At the SOGGA level, neutral Au_Mg in tetragonal AuCuMg4 in I422 (48-site supercell) shows an electronic density of states near the Fermi level (within about 0.4 eV) of 0.362 states/eV per atom.
According to HSE06, Si_Ge in tetragonal Al4CoGe2Sc2 in I4/mmm (1 in every 8 substituted) has an electronic density of states near the Fermi level (within about 0.4 eV) of 0.230 states/eV per atom.
According to r2SCAN+SOC, Ag substituting for Cu in Pd5CuIn2 in Pbam (1 in 4) has an electronic density of states near the Fermi level (within about 0.4 eV) of 0.359 states/eV per atom.
According to LDA, a neutral S vacancy in Nb2SSe3 in P-6m2 (36-atom cell) has an electronic density of states near the Fermi level (within about 0.4 eV) of 0.680 states/eV per atom.
At the rev-vdW-DF2 level, Sr2Pt4CuAl3 in P-4m2 shows an electronic density of states near the Fermi level (within about 0.4 eV) of 0.451 states/eV per atom.
At the HSE06 level, La2Pd3InSn4 in P-4m2 shows an electronic density of states near the Fermi level (within about 0.4 eV) of 0.324 states/eV per atom.
At the HSEsol level, Na_Hf in tetragonal Co2HfSi2 in I4/mmm (1 in every 5 substituted) shows an electronic density of states near the Fermi level (within about 0.4 eV) of 0.271 states/eV per atom.
At the PBEsol level, neutral C_N (site 1 of 3) in trigonal CN3Ta2V2 in P3m1 (32-site supercell) shows an electronic density of states near the Fermi level (within about 0.4 eV) of 0.682 states/eV per atom.